According to r2SCAN+rVV10, monoclinic Rb3Sb3Sn (Cm, #8) has a calculated E_gap with SO coupling of 0.00 eV.
According to r²SCAN, HfVRh4Zn2 (P4/mmm) has a calculated E_gap with SO coupling of 0.00 eV.
According to r2SCAN+rVV10, CuGaTiTe3 (P21/m) has a calculated E_gap with SO coupling of 0.00 eV.
At the r²SCAN level, monoclinic Ag2AuBa5 (C2/c, #15) shows a calculated E_gap with SO coupling of 0.00 eV.
According to r²SCAN, YPtAg2 (I4/mmm) has a calculated E_gap with SO coupling of 0.00 eV.
According to r²SCAN, Ca3Rh4Sn13 (Pm-3n) has a calculated E_gap with SO coupling of 0.00 eV. When it is measured, the band gap is 0 eV (ternary stannide, a metal, no gap).
At the r²SCAN level, tetragonal CrGa2Ir4Mn (P4/mmm, #123) shows a calculated E_gap with SO coupling of 0.00 eV.
At the r²SCAN level, hexagonal AgCa3Ga3Sn2 (P-62m, #189) shows a calculated E_gap with SO coupling of 0.00 eV.